Simulation summary

A vacancy–Hf defect pair (V_Ga–Hf_In) in InGaZnO4 (IGZO) (#10) (Ga and Zn ordered in rows, charge -1, spin 1/2, on the In site with 6 O at a mean 2.19 Å, about C1 symmetry, nucleus: O with 2 Zn at 1.96 Å and 1 Ga at 2.17 Å, with the most spin) was studied in r2SCAN on HSE06 geometries (remark: in a test radical the isotropic part was over 25% off the all-electron value), where its isotropic hyperfine parameter a for ¹⁷O equals -96.0 MHz and its ¹⁷O axial hyperfine parameter b with A∥ = a + 2b equals -115 MHz.

Within PBEsol ΔSCF on r2SCAN+rVV10 geometries, a Si atom (in Cl2HSi; bonded to H and 2 Cl, and to O of the surface) of reacted SiHCl3 (split into Cl2HSi (on O and Zr) and Cl (on Zr)) on ZrO2(-111) (monoclinic, clean surface) (coverage 0.75 × 10¹⁴ cm⁻²) (remark: not checked against measurements; other products may be lower) is found to have a ΔEb(Si 2p3/2) relative to the Si site with bonds to H and 3 Cl in an isolated SiHCl3 molecule of -1.39 eV.